Computed values

CsRbSnFI$_5$ (space group Imm2) was studied in r²SCAN, where its electron effective mass m* equals 0.31 m0.
ZrHf3O8 (space group C2/m) (at 6 GPa) was studied in PBE, where its electron effective mass m* equals 0.80 m0.
Within revPBE, NaBaTiBiO6 (space group F-43m) (under 12 GPa) is found to have an electron effective mass m* of 0.35 m0.
CaTa2O6 (space group P42/mnm) was studied in r²SCAN, where its electron effective mass m* equals 2.05 m0.